DFT results

Compound, Symmetry, System, Functional, E_vac − E_F [eV]
LaCoAl4, Pmma, "(101) surface, ending in Al over La", r2SCAN, 3.81
Rh₃ScSi₇, R3̄c, "(112̄3) surface plane, Si termination above Sc", r2SCAN, 4.44